First-principles data

At the r²SCAN level, ReSTe (space group #216) (+1.5% axial strain in the [110] direction) shows a calculated density of 8.758 g/cm^3, a mean nearest-neighbour distance of 2.494 Å, a minimum first-shell coordination distance d_min of Re of 2.329 Å, a longest center-to-vertex distance in the Re coordination polyhedron of 2.332 Å and an avg. transverse strain εT of -0.359 %. According to r²SCAN, Ge₃Ir₂Ni₂Si (space group #6) (+1.5% (010) biaxial strain) has a unit cell dimension a of 5.324 Å, a lattice parameter b of 3.505 Å, a lattice constant c of 6.236 Å, a calculated density of 10.67 g/cm^3, a mean nearest-neighbour distance of 2.405 Å and a minimum first-shell coordination distance d_min of Si of 2.384 Å. At the r²SCAN level, Cl₆CsTaTl (space group #156) shows a calculated VBM–CBM gap of 0.00 eV. At the PBEsol level, CoGaMg (space group #129) (remark: without LO-TO splitting) shows a highest optical phonon frequency at Γ of 294 1/cm.